DFT results

Task: estimate the DD-RSH-CAM result for a germanium-on-zinc substitution in ZnInGaO4 (R3m, No. 160).
Answer: distance between Ge and its nearest neighbor O in the +2 charge state 1.77 Å and off-center distance of the Ge dopant, charge state +2 0.02 Å

Task: estimate the r2SCAN result for a germanium-on-tin substitution in Zn2SnO4 (P4_122, No. 91).
Answer: distance between Ge and its nearest neighbor O in the 0 charge state 1.89 Å and off-center distance of the Ge dopant, charge state 0 0.02 Å

Task: estimate the r2SCAN result for Ge on Zr's site in HfZrO4 (P21) (an ordered alloy).
Answer: distance between Ge and its nearest neighbor O in the +2 charge state 1.84 Å, off-center distance of the Ge dopant, charge state +2 0.38 Å, distance between Ge and its nearest neighbor O in the +1 charge state 1.89 Å, off-center distance of the Ge dopant, charge state +1 0.32 Å, distance between Ge and its nearest neighbor O in the 0 charge state 1.88 Å and off-center distance of the Ge dopant, charge state 0 0.25 Å

Task: estimate the DD-RSH-CAM result for a germanium-on-titanium substitution in cubic SrTiO3 (remark: this charge state isn't settled).
Answer: distance between Ge and its nearest neighbor O in the +2 charge state 1.77 Å, off-center distance of the Ge dopant, charge state +2 0.27 Å, distance between Ge and its nearest neighbor O in the 0 charge state 1.92 Å and off-center distance of the Ge dopant, charge state 0 0.00 Å